Simulation summary

antipolar orthorhombic (Pbca) Hf0.5Zr0.5O2 (clamped to the polar phase's (011) plane at -3% biaxial strain, in its own lowest orientation, one quasi-random Hf16Zr16O64 cell) was studied in r2SCAN+rVV10, where its ECN of Hf equals 6.8, its average bond length of Hf equals 2.114 Å, its ECN of Zr equals 6.8, its average bond length of Zr equals 2.127 Å, its ECN of O equals 3.4 and its average bond length of O equals 2.119 Å.